[DFT-HSE06] Cs3Tl(SO4)2 [P-3m1]: calculated band gap = 5.76 eV
[DFT-r2SCAN] Y2AgZn5 [Cmcm]: enthalpy of formation = -0.35 eV/atom
[DFT-r2SCAN] Ba2Ag3In4Ga [P-4m2]: average volume of barium atoms by Bader partitioning = 28.4 Å³, average volume of silver atoms by Bader partitioning = 26.4 Å³, average volume of indium atoms by Bader partitioning = 26.8 Å³, average volume of gallium atoms by Bader partitioning = 24.1 Å³
[DFT-r2SCAN] Sr2DyCu2GaO7 [Ima2] (remark: 4f levels left out; 4f moments left out): pressure derivative of the band gap = 0.6 meV/GPa, calculated derivative of the band gap with respect to ln V = -0.08 eV, calculated slope of the minimum direct gap vs. ln(V/V0) = -0.41 eV, d ln M/d ln V = 0.22, inverse volume compressibility = 124 GPa
[DFT-r2SCAN] CaLaAuGe [F-43m]: λ_dip (reflectance) = 660 nm, reflectance at the dip = 47 %
[DFT-r2SCAN] Zr4Ru3Zn [Pmmm]: calculated band gap = 0.00 eV
[DFT-r2SCAN] Mg3IrAl3Ge2 [P-62m]: ρ × λ (worst axis) = 13.4 ×10⁻¹⁶ Ω m²
[DFT-r2SCAN] Ag3NbO4 [Pmn21]: calculated lowest direct bandgap = 1.47 eV
[DFT-r2SCAN] Ni2Ge [P21/m]: reflectivity at 450 nm = 49 %, reflectivity at 550 nm = 56 %, reflectivity at 633 nm = 61 %, reflectivity at 650 nm = 62 %
[DFT-r2SCAN] ScAuPb [F-43m]: V/N = 23.7 A^3/atom
[r2SCAN+rVV10] Ba3YbInS6 [R-3c]: energy above the hull (EAH) = 0.0 meV atom⁻¹, E_coh per atom = 4.78 eV/atom, volumetric mass density = 5.13 g/cc, formation energy per atom including spin-orbit coupling = -2.061 eV/atom
[DFT-r2SCAN] Hf4AuPN2 [P-6m2]: mean net atomic charge of Hf from Bader analysis = 1.81 e, mean net atomic charge of Au from Bader analysis = -1.56 e, mean net atomic charge of P from Bader analysis = -1.65 e, mean net atomic charge of N from Bader analysis = -2.01 e